F-43m ZnSe with [Al_Zn] = 1.4×10²¹ cm⁻³ (6.25% of Zn sites), periodic dopants in the neutral charge state, lattice vectors of the r2SCAN-relaxed undoped host, spin-orbit effects omitted by TASK on r²SCAN geometries (remark: not checked against measurements; the sampled k-points may miss some valleys) → EF − E_CBM 1.192 eV
SiH3 adsorbed on Si-terminated tetragonal MoSi2(112) precovered with 3.6 (Cp) per nm², surface cell area 1.65 nm² by rev-vdW-DF2 (remark: the layer rearranges into a higher form than its reference, and a lower one may exist; the search may have missed a lower arrangement of the layer) → Bader net charge Q_ads -0.35 e, change in surface work function after adsorption -0.03 eV, highest-frequency harmonic mode of the adsorbate 2184 cm-1